First-principles data

Q: What does PBEsol give for C substituting for N (site 6 of 8) in Ga3Al5N8 in P3m1 (4.17% C)?
A: The lattice constant a is 3.145 Å, the c-axis length is 20.34 Å, the mean distance between the dopant and its 4 nearest neighbours is 1.960 Å and the ΔV/V (per-atom volumes) is 0.781 %.

Q: What does PET-MAD-S 1.6 (machine-learned potential) give for the Ba-Mg-Y compound BaMg4Y in P-6m2?
A: The formation energy from the elements is -0.1 eV per atom.

Task: estimate the PBEsol result for the Ru_V defect in C15 ZrV2 (1 in 16).
Answer: energy of substitution -2.0 eV

Q: What does optB86b-vdW give for a 2D form of C in R-3m (4 layers) (remark: without LO-TO splitting)?
A: The top zone-centre optical mode is 1570 cm⁻¹.

Task: estimate the rSCAN result for a neutral Se-on-Te antisite (3-fold site) in ZrMoSe2Te2 in Pm (24-atom cell).
Answer: DOS near EF (about ±0.4 eV) 0.464 states/eV per atom

Q: What does PET-OMAD-S+D3(BJ) (machine-learned potential) give for the (11-20) surface of MgZnSe2 in R3m (12.4 Å film)?
A: The surface energy σ is 0.7 J/m2.

Q: What does GLLB-SC give for a sheet of SnGeSSe in Pmc21 (1 layer)?
A: The harmonic mean of the directional hole effective masses is 0.392 m₀.

Task: estimate the LDA result for a sheet of WMo2S6 in Cm (1 layer).
Answer: theoretical band gap Eg 1.7 eV

Task: estimate the HSE06@PBE result for the (110) surface of 3C-SiC in F-43m (9.3 Å film, hydrogen-capped).
Answer: E_vac − E_CBM 2.7 eV

Q: What does MS2 give for the neutral P_Ga defect (next to 4 As) in ordered GaP0.25As0.75 in Amm2 (under -1.5% of biaxial strain in the (001) plane, 48-atom cell, from the pure elements) (remark: doubtful: it includes the strain energy of another functional's geometry)?
A: The E_f is 2.9 eV.

Task: estimate the PBE+D3(BJ) result for TiBr2Cl2 in C2.
Answer: volume 27 Å3/atom

Q: What does PBE give for the (110) surface of cesium potassium tin chloride CsKSnCl6 in F-43m (7.4 Å film)?
A: The E_vac − E_CBM is 4.5 eV.